Formula, Symmetry, Case, Method, Remark, Result
BaTiV2O8, C2/m, "(110) surface, 4.7 Å film", HISS+SOC, -, ionisation energy 9.39 eV
HfSn4Se10, C2/m, "Sb substituting for Se (site 4 of 5), 1 in 20", PET-OMat-S+D3(BJ) (machine-learned potential), -, ΔE_sub 1.21 eV
BeZn3SeTe3, Cm, -, GLLB-SC, -, computed minimum direct energy gap 1.778 eV
K3InCl6, R-3, "neutral interstitial copper, supercell size: 30 atoms", DD-RSH-CAM, doubtful, computed largest eigenvalue gap in the neighborhood of the Fermi level 3.270 eV
Cd4HgS4Te, Imm2, "(100) face, 6.4 Å thin film", vdW-DF-cx, -, ionisation energy 5.07 eV
ScTaS4, P2/m, "2D sheet, N = 3 layers", DFT-LDA, doubtful: the gap is so narrow that the bands may be crossed or inverted, computed minimum direct energy gap 0.057 eV
GeSiN2O, Cc, -, r²SCAN, -, absorption edge at α = 10 μm⁻¹ 5.851 eV; spectral reflectance at 589 nm 9.546 %; optical constant n at 589 nm 1.894; Im(ñ) at 589 nm 0.000; optical constant n at 193 nm 2.449; Im(ñ) at 193 nm 0.447
La6Ag5Al, Cmmm, "(100) face, 7.9 Å thin film", GGA-PBEsol, -, γ_surf 0.89 J m-2
LaAuSi, P-6m2, -, PET-OMat-S (machine-learned potential), -, compression modulus 84 GPa
TiNbNi2Si4, P4mm, "neutral nickel vacancy defect, supercell size: 32 atoms", r²SCAN, -, mean density of states in a window of roughly ±0.4 eV centred on E_F 0.510 states/eV per atom; spin polarisation near the Fermi level -3.30 %; total magnetization of the cell 2.797 μ_B; maximum atom-resolved spin moment 0.443 μ_B
Cs2Rh2Se3S, Cm, -, MACE-MPA-0 (machine-learned potential), -, ΔH_f -0.64 eV per atom
Cs2Sr2AsBi, P4mm, "bismuth-site tin, sublattice concentration 1/4", MACE-MPA-0+D3(BJ) (machine-learned potential), -, ΔE_sub 1.03 eV